ScInGa2O6 (space group P-3m1) (biaxially strained by -2% in the (0001) plane) was studied in DFT (PBEsol), where its strain perpendicular to the (0001) plane equals 2.007 %.

Within PET-OMAD-S (machine-learned potential), Ba2PTaO6 (space group Fm-3m) is found to have an average volume per atom of 13.5 Å3/atom.

NbTi3O8 (space group C222) was studied in DFT (PBE), where its unit-cell edge length a equals 5.465 angstrom, its cell length b equals 9.716 angstrom, its lattice parameter c equals 5.466 angstrom, its crystal density equals 4.172 g cm⁻³ and its average nearest-neighbor distance ⟨dNN⟩ equals 1.968 angstrom.

LaAs3O8 (space group Cm) was studied in WC, where its conduction-band effective mass equals 1.35 m0.

Within DFT (r2SCAN), PbSiC2 (space group P6_3mc) is found to have an average volume per atom of 14.3 Å3/atom.

Pt2Cd3Sn (space group R3m) was studied in PET-MAD-S 1.6 (machine-learned potential), where its average volume per atom equals 21.8 Å3/atom.

Within DFT (PBEsol), BaCd2S3 (space group Cmmm) (remark: doubtful) is found to have an electronic density of states near the Fermi level (within about 0.2 eV) of 0.109 states/eV per atom.

LiSb2NbO6 (space group P4mm) was studied in SevenNet-0+D3(BJ) (machine-learned potential), where its average volume per atom equals 14.6 Å3/atom.

Within DFT (PBE), pyrochlore lanthanum dititanate (space group Fd-3m) is found to have a harmonic average of the effective mass of holes over crystal directions of 0.653 m0.

ZrGeSi4N8 (space group R3m) (+2% biaxial strain in the (11-20) plane) was studied in GFN1-xTB (tight binding), where its computed smallest direct gap equals 1.419 eV.

Within DFT (PBEsol), manganese gallium nitride (Mn3GaN) (space group Pm-3m) is found to have a net spin moment of 0.59 μB/atom.

wolframite-type scandium orthoniobate (+2% biaxial strain parallel to (001), zero out-of-plane strain) was studied in rSCAN (remark: doubtful), where its harmonic average of the effective mass of holes over crystal directions equals 2.588 m0.

Within EAM (force field), NiCu4 (space group R-3m) is found to have an elastic stiffness c44 of 48.42 GPa, a Poisson's ratio from the Hill-averaged bulk and shear moduli of 0.314, a longitudinal wave velocity of the polycrystalline aggregate of 4.869 km/s, a transverse elastic wave velocity in the polycrystal of 2.538 km/s and a ΘD (elastic) of 373.0 K.

Within PET-OMAD-S (machine-learned potential), YSc2N3 (space group P-3m1) (at 6 GPa) is found to have an average volume per atom of 11.8 Å3/atom.

Ga3Al3As2Sb4 (space group Cm) was studied in DFT (PBE) (remark: doubtful: it includes the strain energy of another functional's geometry), where its enthalpy of formation equals -0.23 eV/atom.

Within rVV10, Sn2Ge3Pb3 (space group P3m1) (remark: doubtful) is found to have an electronic density of states near the Fermi level (within about 0.2 eV) of 0.294 states/eV per atom.

Within DFT (LDA), Li8VO6 (space group R-3) is found to have a highest spin moment of any atom of 0.854 μB.

Within DFT (PBE), Ru2CoPdSi8 (space group R3m) (at 6 GPa) is found to have a computed bandgap of 0.00 eV.

Within DFT (PBE), ordered In1.5Ga0.5O3 (space group R3) (+1.5% shear, axes [11-20] and [0001]) (remark: doubtful: the differences between the cells may be largely numerical noise or rounding) is found to have a conduction-band effective mass of 0.15 m0.

Mn2AgAl (space group P4/mmm) (alternating spin-up and spin-down (110) planes) was studied in DFT (LDA), where its net spin moment equals 0.00 μB/atom.

Within DFT (PBE), Co4InPb4 (space group Fmmm) is found to have a net spin moment of 0.08 μB/atom.

GaBP2 (space group R3m) was studied in PET-MAD-S 1.6 (machine-learned potential), where its bulk elastic modulus equals 114 GPa.

LiNb2VO8 (space group Pmmn) was studied in PBE+U, where its average volume per atom equals 13.4 Å3/atom.

PdPtGeSi (space group Pm) (biaxially strained by -2% in the (001) plane) was studied in DFT (PBE), where its electronic density of states near the Fermi level (within about 0.2 eV) equals 0.258 states/eV per atom.

Within rev-vdW-DF2, PbGeBi2 (space group R3m) is found to have an electronic density of states near the Fermi level (within about 0.2 eV) of 0.511 states/eV per atom and an average Fermi velocity of 7.159 10⁵ m/s.

Within PET-MAD-S 1.6 (machine-learned potential), ZrV3Si4 (space group Pm) is found to have a modulus of rigidity (Hill average) of 103.5 GPa and an aggregate Young's modulus Y (VRH) of 256.6 GPa.

Within DFT (PBE), Li2TaOsO6 (space group R3) is found to have a unit-cell edge length a of 5.170 angstrom, a lattice parameter c of 13.73 angstrom, a crystal density of 7.540 g cm⁻³, an average nearest-neighbor distance ⟨dNN⟩ of 1.975 angstrom, a shortest Li nearest-neighbour distance of 2.017 angstrom and a first-shell Li bond distance (max.) of 2.019 angstrom.

Within DFT (PBEsol), Mg3Sn3S5Se (space group P3m1) is found to have an average volume per atom of 21.2 Å3/atom.

InNbO4 (space group I-4m2) (on the lattice of ScNbO4) was studied in DFT (PBEsol), where its average nearest-neighbor distance ⟨dNN⟩ equals 1.978 angstrom and its mean distance d_avg of the 6 nearest atoms from the In site equals 2.121 angstrom.

Within DFT (PBEsol), α-quartz SiO2 (space group P3221) (+0.5% biaxial strain in the (0001) plane) is found to have a strain perpendicular to the (0001) plane of -0.072 %.

Within vdW-DF-cx, a sheet of CaI2 (on the lattice of PbI2) is found to have an electron affinity (EA) of 2.56 eV.

Within PBE+D3(BJ), W2O3S3 (space group Cmm2) is found to have an average volume per atom of 22.4 Å3/atom.